Calculated properties

Within MACE-MPA-0+D3(BJ) (machine-learned potential), C12F8N4S2 in No. 12 (1.5 GPa) is found to have a volume of 13 Å^3/atom.
Within r2SCAN, Al2Zr2TeSe in No. 99 ((110) in-plane biaxial strain of +2%) is found to have a volume of 22 Å^3/atom.
Within r2SCAN, HgPbSe2 in No. 115 is found to have a volume of 35 Å^3/atom.
Within SevenNet-l3i5 (machine-learned potential), Mn2CoGe in No. 216 (8 GPa) is found to have a volume of 11 Å^3/atom.
LaCu5 in F-43m was studied in HSE06, where its volume equals 16 Å^3/atom.
BaNiGe3 in No. 107 was studied in PBEsol, where its volume equals 20 Å^3/atom.
Hf2Ni3CuAl2 in No. 156 was studied in PBEsol, where its volume equals 14 Å^3/atom.
C2H5N3S3 in No. 9 was studied in HSE06+D3, where its volume equals 12 Å^3/atom.
AlInTeS5 in No. 1 was studied in PBEsol, where its volume equals 25 Å^3/atom.
Na2LaRuO6 in No. 225 was studied in MACE-MPA-0 (machine-learned potential), where its volume equals 15 Å^3/atom.
Within BLYP+D3, In3AlP4 in No. 8 is found to have a volume of 26 Å^3/atom.
Within r2SCAN, Ta2W9Mo in P-3m1 is found to have a volume of 16 Å^3/atom.
Within HSE06, CuBC4N4 (copper(I) tetracyanoborate) in No. 215 ((110) in-plane biaxial strain of -2%) is found to have a volume of 16 Å^3/atom.
MgSc2TiO in No. 123 was studied in mBEEF, where its volume equals 17 Å^3/atom.
Hf2Co in No. 140 was studied in HSE12+SOC, where its volume equals 18 Å^3/atom.
Sr3MoO6 in No. 12 (uniaxial strain ∥ [010]: -1.5%) was studied in r2SCAN, where its volume equals 15 Å^3/atom.